crystal, symmetry, system, method, remark, result
B-niobium pentoxide, "C2/c, monoclinic", "substitutional nickel impurity at the niobium site, 1 out of 8", hybrid DFT (HSE06), -, a-axis length 12.61 Å; cell parameter along the b axis 4.862 Å; c 5.497 Å; avg. dopant–NN distance (6 neighbors) 1.878 Å; relative variation of the volume per atom -3.144 %
ZnS₂C₂O₆F₆, "R3̄, rhombohedral", "2D sheet, number of layers: 2", DFT (LDA), -, IP 8.1 eV
ZrTiSnS₆, "R3, rhombohedral", "2D sheet, 1-layer slab", rVV10, -, mean nearest-neighbour (NN) spacing 2.489 Å; thickness d from the bottommost to the topmost atom 2.913 Å; a-axis length 6.308 Å
RhNi₅In₃Sn₃, "Pmm2, orthorhombic", "neutral indium-site vacancy (next to 3 In and 6 Ni), 24-atom supercell, elemental reference states", SevenNet-l3i5 (machine-learned potential), -, formation energy E_f 1.5 eV
BeCu₂I₄, "I4̄2m, tetragonal", -, DFT (PBEsol), -, hole effective mass (harmonic mean over directions) 0.584 mₑ; Voigt–Reuss–Hill shear modulus 14.74 GPa; VRH-averaged elastic modulus E 37.55 GPa; elastic tensor component C11 39.81 GPa; elastic tensor component C12 17.30 GPa
Nb2VO6, C2/m, -, AK13, -, magnetic moment per atom 0.3 μB/atom
Ba₃In₂Ge₂(100) surface, "Immm, orthorhombic", d_slab = 4.5 Å, DFT (r2SCAN), -, vacuum work function 2.6 eV
AgInBi, Immm, "(001) surface, 11.7 Å film", vdW-DF3-opt1, doubtful, DOS within ~0.2 eV of EF 0.575 states/eV per atom
TaMo₆, "R3̄, rhombohedral", -, DFT (r2SCAN), -, V/N 16 Å3/atom
BaCaMnTe₃, "Cmcm, orthorhombic", "substitutional bismuth impurity at the tellurium site (6-fold site), 1 out of 18", r2SCAN+rVV10, not the ground state, M_tot per cell 29 μB; highest spin magnetic moment among all atomic sites 4.456 μB
Ir₃ZnGa₂, "P4/mmm, tetragonal", -, DFT (r2SCAN), -, a-axis length 3.016 Å; c 9.026 Å
Ti4ZnN2, Cmcm, "neutral Zn-on-Ti antisite (14-fold site), 42-atom cell, from the pure elements", DFT (r2SCAN), -, formation energy E_f 2.1 eV
Mg4IrZn, I4/m, "Ag substituting for Ir, 1 in 10", r2SCAN+rVV10, -, DOS within ~0.4 eV of EF 0.392 states/eV per atom
Sn₅Pb₃S₂Se₂Te₄, "I4mm, tetragonal", -, DFT (PBEsol), -, formation energy from the elements -0.4 eV per atom
BiSb₃Se₄Te₂, "Cm, monoclinic", -, PET-OMat-S+D3(BJ) (machine-learned potential), -, bulk modulus K 35 GPa
CsAgAu₂Se₂, "C2/m, monoclinic", "neutral cesium-site vacancy, 36-atom supercell, elemental reference states", MS-PBEl, doubtful: it includes the strain energy of another functional's geometry, formation energy E_f 3.0 eV
BaGe₇P₁₂, "R3̄, rhombohedral", -, SevenNet-l3i5 (machine-learned potential), -, formation energy from the elements -0.2 eV per atom
Ti5Sn, Cmmm, "(100) surface, 8.0 Å film", hybrid DFT (HSE06), -, DOS within ~0.2 eV of EF 0.554 states/eV per atom
La2PbI2, R-3m, "sheet, 1 layer", HSE06+D3, -, cleavage energy 0.1 J/m^2
RhPd5, Cmmm, "(100) surface, 7.7 Å film", HISS, doubtful, DOS within ~0.2 eV of EF 0.933 states/eV per atom
Ti₅Ru₄Ga(110) surface, "P4/mmm, tetragonal", d_slab = 4.3 Å, DFT (PBEsol), -, surface energy γ 2.4 J/m^2
TiSn2S2TeSe3, Cm, -, r2SCAN+D3(BJ), -, DOS within ~0.4 eV of EF 0.200 states/eV per atom
Co4NiIn5, P4/mmm, "(110) surface, 4.4 Å film", DFT (PBEsol), -, mean nearest-neighbour (NN) spacing 2.520 Å; z_max − z_min of the slab's atomic positions 3.594 Å; closest atom–atom distance 2.332 Å
LaCoAl(010) surface, "C2/m, monoclinic", d_slab = 4.4 Å, WC, doubtful: it includes the strain energy of another functional's geometry, surface energy γ 1.5 J/m^2
BaPb₃Cu₄Te₈, "I4mm, tetragonal", -, DFT (PBEsol), -, DOS within ~0.4 eV of EF 0.215 states/eV per atom
TaW3S5Se3, P1, "Sb substituting for Se (site 3 of 3), 1 in 6", r2SCAN+D3(BJ)+SOC, -, DOS within ~0.4 eV of EF 0.370 states/eV per atom
UPS(100) surface, "P4/nmm, tetragonal", d_slab = 3.7 Å, DFT (r2SCAN), -, DOS within ~0.2 eV of EF 0.725 states/eV per atom; degree of spin polarisation around EF 92.56 %; highest spin magnetic moment among all atomic sites 2.438 μB
Ba₂Sn₂S₅O, "I4/mmm, tetragonal", -, DFT (r2SCAN), doubtful, DOS within ~0.4 eV of EF 0.344 states/eV per atom
Na2ZrTeO6, R-3, "(11-20) surface, 11.1 Å film", sX-LDA, -, electron affinity (EA) 4.0 eV
Pd₇B₃, "P6₃mc, hexagonal", "substitutional phosphorus impurity at the boron site, 1 out of 12", vdW-DF2, -, DOS within ~0.4 eV of EF 0.376 states/eV per atom
AuGaTe₂, "I4̄2d, tetragonal", "neutral oxygen at an interstitial site, supercell size: 32 atoms", DFT (PBEsol), -, computed HOMO-LUMO energy gap ΔEHL 0.015 eV
Ti₈CdCu₃, "C2/m, monoclinic", -, PET-MAD-S 1.6 (machine-learned potential), -, bulk modulus K 111 GPa